Within GW (G0W0 from r2SCAN), Pb2SnCdTe4 in R-3m, no. 166 is found to have a theoretical bandgap energy of 0.4 eV.
Li2AgF3 in P-3m1 (at 6 GPa) was studied in hybrid DFT (HSE06), where its theoretical bandgap energy equals 4.0 eV.
Within GLLB-SC, TlLi2BiCl6 in R-3, no. 148 is found to have a theoretical bandgap energy of 5.4 eV.
Within hybrid DFT (HSE06), Ba2SrO3 in Immm, no. 71 (Immm order) is found to have a theoretical bandgap energy of 3.6 eV.